HCOOH adsorbed on amorphous SiO2 with 2.1 OSiMe3 and 2.1 OH per nm², coverage 0.69 per nm², intact; r2SCAN+rVV10 (remark: distant slab atoms move, so it may depend on the cell's size; one small patch, and a learned potential made the glass; the surface is metastable, as it has a lower form; at best metastable, as a reacted form is lower in r2SCAN+rVV10); substrate deformation energy E$_{def}$,sub 0.19 eV; adsorbate strain energy (distortion/interaction analysis) 0.03 eV; adsorbate-surface interaction energy E$_{int}$ at the adsorbed geometry -0.92 eV; nonlocal vdW term of the adsorption energy -0.24 eV; change in zero-point vibrational energy on adsorption 0.05 eV; maximum harmonic frequency of the adsorbate 3426 cm-1
N on O's site in a stack of orthorhombic Hf0.5Zr0.5O2 between TiN(111) electrodes, 1.1 Å from the electrode's outer plane at interface 1, at a site bonded to 3 Ti + 1 Zr, 6.3×10¹³ per cm²; GGA-PBEsol (remark: one site in one model; the oxide holds a little charge at the Fermi level; only its sign was checked against measurements); shift in electron barrier height (positive if the EWF increases) -0.01 eV
CaZrO$_{3}$ with the perovskite structure, (110) film, +2% biaxial epitaxial strain, Pnma; HSE06 on r2SCAN+rVV10 geometries (remark: not checked against measurements); calculated bandgap energy 5.72 eV
Ir-on-Ir(111) thermal ALD with a CpIr(CH2=CHCH=CH2) half-cycle followed by the NH$_{3}$ half-cycle, doses: 10 Pa for 2 s then 100 Pa for 10 s, with 5 s purges; a mean-field microkinetic model on RPBE//rev-vdW-DF2 (worse than guessing on published processes) (remark: this model missed its lab check; the model has no sink for the precursor's carbon, so any that stays limits growth; no growth of Ir; that may be false, as this functional puts deposition too far uphill); net Ir deposition per ALD cycle at 100 °C 0.00 atoms/nm²; net Ir deposition per ALD cycle at 200 °C 0.00 atoms/nm²; net Ir deposition per ALD cycle at 300 °C 0.00 atoms/nm²; net Ir deposition per ALD cycle at 400 °C 0.00 atoms/nm²
an O vacancy in amorphous In-Ga-Zn oxide (In:Ga:Zn = 1:3:2), 168-atom sample no. 5, Fermi level at the conduction band minimum, against ½O2; r²SCAN (remark: a learned potential made the glass; not checked against measurements); E$_{f}$ + E$_{m}$ (lowest formation energy, long-range migration barrier), q = +2 4.17 eV
amorphous In2O3, In atom (bonded to 5 O; 2.69 Å from the defect) at interstitial H (charge +1; as a hydroxyl; nearest metals In at 2.6 Å, In at 2.7 Å, In at 2.8 Å, In at 2.9 Å and In at 3.1 Å); r²SCAN (remark: such values missed their lab check, which had only other elements; a learned potential made the glass; the sign means little, as η is near 1); nuclear quadrupole interaction constant C_Q(¹¹⁵In) 179 MHz; electric field gradient asymmetry parameter 0.95
reaction MoO2F2(g) + 8/3 BH3(g) → Mo(s) + 2/3 BF3(g) + 2 BH2OH(g) + H2(g); CCSD(T) with measured sublimation enthalpies; Δ$_{r}$H(298 K) -6.43 eV
clean RuAl(110) surface, F atom (bonded to Ta, and to Ru of the surface; one of 2 alike) of intact adsorbed TaF5, coverage 1.00 × 10¹⁴ cm⁻²; PBEsol ΔSCF on r2SCAN+rVV10 geometries (remark: not checked against measurements); shift in fluorine 1s binding energy, referred to the vacuum level by adding the adsorbate-free surface's work function, from that of Ta-bonded F lying 1.88 Å from its heavy neighbor in TaF$_{5}$ vapor -3.36 eV
gaseous SnCl3(OiPr)⁻, doublet, anion of: trichloro(isopropoxo)tin; ωB97X-D3(BJ); highest Hirshfeld spin population among the chlorine atoms 0.21; Hirshfeld fragment spin of the propan-2-olato ligand 0.04
amorphous Ga-Zn oxide (Ga:Zn = 1:1), Ga atom (bonded to 4 O; 3.80 Å from the defect) at an O vacancy (charge 0; the missing O was bonded to 1 Ga and 3 Zn; nearest metals Ga at 1.6 Å, Zn at 1.8 Å, Zn at 2.5 Å, Zn at 2.7 Å and Ga at 3.6 Å); HSE06 on r2SCAN geometries (remark: such values missed their lab check; a learned potential made the glass); NQCC C_Q for Ga-71 20.3 MHz
gas-phase ion-pair formation e⁻ + ZrCl4(OMe2) → ZrCl3(OMe2)⁺ + Cl⁻ + e⁻; B2GP-PLYP-D3(BJ)//ωB97X-D3(BJ) (remark: not checked against measurements); thermochemical threshold E$_{th}$(0 K) 7.13 eV
4H-SiC [P63mc], Cl on C's site next to interstitial F, 4H polytype, charge 0, on the C site with 4 Si at 1.88 to 1.90 Å, atom: F with 3 Si at 1.75 to 2.11 Å and 1 Cl at 2.19 Å, part of the defect; r2SCAN ΔSCF (remark: such values missed their lab check, which had only other elements); F 1s core-level binding energy shift relative to substitutional F on the C site in charge state +1 -2.20 eV; initial-state term of ΔE$_{B}$(F 1s) (reference: F on the C site, defect charge +1) -2.21 eV; core-hole screening contribution to the F 1s binding-energy shift with respect to substitutional F_C with charge +1 0.01 eV
pristine copper (111) surface, one impact of a neutral 35 eV Ar atom, normal incidence, impact parameters 0.71 and 1.90 Å to two top-layer Cu atoms, slab at 0 K, depth measured from the topmost host atom, positive inward; r2SCAN molecular dynamics (remark: one trajectory, not a mean); potential energy change at 29.8 fs 9.43 eV; potential energy change at 43 fs 14.30 eV; potential energy change at 69 fs 14.80 eV; potential energy change at 81.4 fs 14.11 eV; potential energy change at 93.6 fs 16.73 eV; potential energy change at 118 fs 18.15 eV
wz-GaN with a cation-site In concentration of 16.7%, (0001) film, +1% biaxial strain, one Ga$_{40}$In$_{8}$N$_{48}$ SQS; GGA-PBEsol (remark: the same calculation in r2SCAN+rVV10 missed its lab check); ε$_{∞}$ perpendicular to c 6.41; ε$_{∞}$,∥ 6.54
hydrogen interstitial near the interface between monoclinic HfO$_{2}$(001) and amorphous SiO$_{2}$, 5.6 Å into the monoclinic HfO2 from interface 2, bonded to 1 O at charge +1, bonded to 3 Hf at charge -1, Fermi level at the VBM of monoclinic HfO2, against H2 molecules; HSE (remark: one site in one model; its depth differs with its charge; not checked against measurements); ΔE$_{f}$, charge state -1 5.23 eV
Si(100)-2×1 saturated with coadsorbed OH and H (one pair per dimer, all OH on one side of the row), reaction O-H* + SiH3(NiPr2) → O-SiH3* + HNiPr2 (first ligand exchange), simulation cell of area 1.18 nm²; r2SCAN+rVV10 (remark: its k-points omit Γ, so the gap may be too wide); vacuum-aligned highest occupied eigenvalue of the initial slab -4.93 eV; lowest unoccupied energy level of the starting slab with respect to vacuum -3.39 eV; energy of the slab's highest occupied state with respect to vacuum after reaction and desorption of any gaseous byproduct -4.98 eV